Ir (space group Fm-3m), in compression along [111], other stresses relaxed; r2SCAN meta-GGA; Young's modulus (at small strain) 670 GPa
GeTe (space group R3m, rhombohedral), polar rhombohedral structure, in tension along [0001], other stresses relaxed; r2SCAN meta-GGA; Young's modulus (at small strain) 25 GPa
TiSi₂ (space group Fddd, orthorhombic), C54 structure, axes b < a < c, in tension along [011], other stresses relaxed; r2SCAN meta-GGA; Young's modulus (at small strain) 348 GPa
NiSi (space group Pnma, orthorhombic), MnP-type structure, axes b < a < c, in compression along [100], other stresses relaxed; r2SCAN meta-GGA; Young's modulus (at small strain) 183 GPa
Mo (space group Im-3m, cubic), in tension along [210], other stresses relaxed; r2SCAN meta-GGA; Young's modulus (at small strain) 327 GPa
RuAl (space group Pm-3m, cubic), in compression along [100], other stresses relaxed; r2SCAN meta-GGA; Young's modulus (at small strain) 243 GPa
W (space group Im-3m, cubic), in tension along [211], other stresses relaxed; r2SCAN meta-GGA; Young's modulus (at small strain) 419 GPa
NiAl (space group Pm-3m, cubic), in tension along [100], other stresses relaxed; r2SCAN meta-GGA; Young's modulus (at small strain) 117 GPa
Ni (space group Fm-3m, cubic), in tension along [110], other stresses relaxed; GGA-PBEsol; Young's modulus (at small strain) 297 GPa
TiN (space group Fm-3m, cubic), in compression along [111], other stresses relaxed; r2SCAN meta-GGA; Young's modulus (at small strain) 458 GPa
ZnO (space group P6₃mc, hexagonal), wurtzite structure, in tension along [10-10], other stresses relaxed; r2SCAN meta-GGA; Young's modulus (at small strain) 121 GPa
Cu (space group Fm-3m, cubic), in compression along [100], other stresses relaxed; r2SCAN meta-GGA; Young's modulus (at small strain) 83 GPa
MoP (space group P-6m2, hexagonal), WC-type structure, in tension along [10-10], other stresses relaxed; r2SCAN meta-GGA; Young's modulus (at small strain) 302 GPa
Al₂O₃ (space group R-3c, rhombohedral), corundum-type structure, in tension along [10-1-1], other stresses relaxed; r2SCAN meta-GGA; Young's modulus (at small strain) 386 GPa
HfO₂ (space group P2₁/c, monoclinic), baddeleyite structure, axes a < b < c, β = 100°, in compression along [001], other stresses relaxed; r2SCAN meta-GGA; Young's modulus (at small strain) 203 GPa
PtAl2 (space group Fm-3m), fluorite-type structure, in tension along [100], other stresses relaxed; r2SCAN meta-GGA; Young's modulus (at small strain) 100 GPa
Si (space group Fd-3m, cubic), in tension along [100], other stresses relaxed; r2SCAN meta-GGA; Young's modulus (at small strain) 136 GPa
SiC (space group P6₃mc, hexagonal), 4H polytype, in compression along [2-1-10], other stresses relaxed; r2SCAN meta-GGA; Young's modulus (at small strain) 503 GPa